crystal; space group; functional; E_f [eV per atom]
SrMgZn2Ge2; P-3m1; DFT-PBEsol; -0.35